Crystal & Symmetry & Method & Result \\
\hline
orthorhombic manganese beryllium boride (Mn₂BeB₂) & Cmmm, #65 & r2SCAN & calculated band gap 0.00 eV \\
Li3MnP2 & I-42d & r2SCAN & largest atomic moment 3.75 μB; magnetisation 0.48 T; size of the spin polarisation at Fermi level 100 %; lead of parallel spins over the best other order 68 meV per magnetic atom \\